Compound & Symmetry & Functional & Result \\
\hline
Sc5RuAl4 & P4/mmm & r2SCAN & ε$_{2}$ at 3 eV excluding the intraband (Drude) term 17; ε$_{2}$ at 5 eV excluding the intraband (Drude) term 6.9 \\
Nb$_{4}$C$_{3}$N & P2/c, No. 13 & r2SCAN & ε$_{2}$ at 0.5 eV excluding the intraband (Drude) term 76; ε$_{2}$ at 0.75 eV excluding the intraband (Drude) term 60; ε$_{2}$ at 1 eV excluding the intraband (Drude) term 59; ε$_{2}$ at 1.25 eV excluding the intraband (Drude) term 44; ε$_{2}$ at 1.5 eV excluding the intraband (Drude) term 30; ε$_{2}$ at 2 eV excluding the intraband (Drude) term 13 \\
TaWSe$_{4}$ & P$\bar{6}$m2, No. 187 & r2SCAN+rVV10 & ε$_{2}$ at 3 eV excluding the intraband (Drude) term 13; ε$_{2}$ at 5 eV excluding the intraband (Drude) term 12 \\
SmCuSi & P6$_{3}$/mmc, No. 194 & r2SCAN & ε$_{2}$ at 3 eV excluding the intraband (Drude) term 8.1; ε$_{2}$ at 5 eV excluding the intraband (Drude) term 11 \\
Sr$_{3}$Pt$_{4}$As$_{4}$ & Pmmm, No. 47 & r2SCAN & ε$_{2}$ at 0.5 eV excluding the intraband (Drude) term 41; ε$_{2}$ at 0.75 eV excluding the intraband (Drude) term 32; ε$_{2}$ at 1 eV excluding the intraband (Drude) term 18; ε$_{2}$ at 1.25 eV excluding the intraband (Drude) term 16; ε$_{2}$ at 1.5 eV excluding the intraband (Drude) term 17; ε$_{2}$ at 2 eV excluding the intraband (Drude) term 10 \\
Sm2CdGe2 & P4/mbm & r2SCAN & ε$_{2}$ at 3 eV excluding the intraband (Drude) term 20; ε$_{2}$ at 5 eV excluding the intraband (Drude) term 8.2 \\
Ag$_{2}$Au$_{2}$Sn & P4/mbm, No. 127 & r2SCAN & ε$_{2}$ at 3 eV excluding the intraband (Drude) term 6.0; ε$_{2}$ at 5 eV excluding the intraband (Drude) term 4.3 \\
Sc$_{4}$PTeSe$_{2}$ & P2/m, No. 10 & r2SCAN & ε$_{2}$ at 0.5 eV excluding the intraband (Drude) term 34; ε$_{2}$ at 0.75 eV excluding the intraband (Drude) term 8.7; ε$_{2}$ at 1 eV excluding the intraband (Drude) term 5.9; ε$_{2}$ at 1.25 eV excluding the intraband (Drude) term 9.4; ε$_{2}$ at 1.5 eV excluding the intraband (Drude) term 13; ε$_{2}$ at 2 eV excluding the intraband (Drude) term 5.7 \\
Ir$_{2}$In$_{2}$Ga & Ibam, No. 72 & r2SCAN & ε$_{2}$ at 3 eV excluding the intraband (Drude) term 9.9; ε$_{2}$ at 5 eV excluding the intraband (Drude) term 12 \\
Y$_{2}$Fe$_{2}$RhIr$_{2}$B$_{4}$ & Fmmm, No. 69 & r2SCAN & ε$_{2}$ at 0.5 eV excluding the intraband (Drude) term 45; ε$_{2}$ at 0.75 eV excluding the intraband (Drude) term 30; ε$_{2}$ at 1 eV excluding the intraband (Drude) term 22; ε$_{2}$ at 1.25 eV excluding the intraband (Drude) term 24; ε$_{2}$ at 1.5 eV excluding the intraband (Drude) term 24; ε$_{2}$ at 2 eV excluding the intraband (Drude) term 17 \\
NbPtAu & Cmcm & r2SCAN & ε$_{2}$ at 0.5 eV excluding the intraband (Drude) term 54; ε$_{2}$ at 0.75 eV excluding the intraband (Drude) term 32; ε$_{2}$ at 1 eV excluding the intraband (Drude) term 30; ε$_{2}$ at 1.25 eV excluding the intraband (Drude) term 27; ε$_{2}$ at 1.5 eV excluding the intraband (Drude) term 25; ε$_{2}$ at 2 eV excluding the intraband (Drude) term 24 \\
Y3Pd8Ag & R3m & r2SCAN & ε$_{2}$ at 3 eV excluding the intraband (Drude) term 11; ε$_{2}$ at 5 eV excluding the intraband (Drude) term 6.9 \\